Within harmonic transition-state theory on rev-vdW-DF2, the reaction Zr(CH3CH(CH2)CH3)F3* → ZrF3* + CH3CH(CH2)CH3* on Al-terminated D023-ZrAl3(110) (remark: this method missed its lab check on barriers) is found to have a log10 kf(200 °C) in s⁻¹ of 0.4, a log10 kf(300 °C) in s⁻¹ of 2.6, a log10 kf(400 °C) in s⁻¹ of 4.2 and a common logarithm of the rate constant of the back reaction in s⁻¹ per site, at 300 °C and unit coverages of 5.6. the aqueous cleavage of the Si-Si bond of SiH(OSiH3)(SiH3)-SiH3 (a cluster model of silicon's native oxide) by water (helped by H3PO4) (3 further explicit waters, etchant at 1 mol/L, associative path) was studied in ωB97M-V/SMD//B3LYP-D4 (remark: this method missed its lab check), where its reactant complex (RC) electronic energy relative to infinitely separated reactants equals -37.3 kJ/mol, its relative electronic energy of TS1 (Si–O formation and H transfer, separated reactants set to zero) equals 52.0 kJ/mol, its electronic energy of the first intermediate (adduct) relative to the separated reactants equals 35.7 kJ/mol, its ΔE‡_elec (separated reactants → TS2, Si–Si bond rupture) equals 58.8 kJ/mol, its electronic energy ΔE of intermediate 2 (after bond scission, with a new group bound to the centre) referenced to the free reactants equals 48.9 kJ/mol and its electronic energy of TS3 (2 H transfers) relative to the separated reactants equals 59.2 kJ/mol.